| Formula | Space group | Theory | Remark | a-axis Seebeck coefficient α_a (undoped, T = 300 K) [μV K⁻¹] | a-axis Seebeck coefficient α_a (undoped, T = 600 K) [μV K⁻¹] | a-axis Seebeck coefficient α_a (undoped, T = 900 K) [μV K⁻¹] |
|---|---|---|---|---|---|---|
| Hg5Te4Se | R3m | r²SCAN + SOC | The undoped crystal's own electrons and holes change the coefficient by 10 μV/K or more up to 10¹⁹ per cm³ at 300 K, up to 10²⁰ at 600 K and up to 10²⁰ at 900 K, and the second set's often at heavier doping and lower temperature too. Those values, of which some even have their sign reversed, hang on the overlap, and on giving electrons and holes the same relaxation time. r2SCAN can close a real gap. HSE06 gives these bands a gap of 0.01 eV | 15 | -19 | -22 |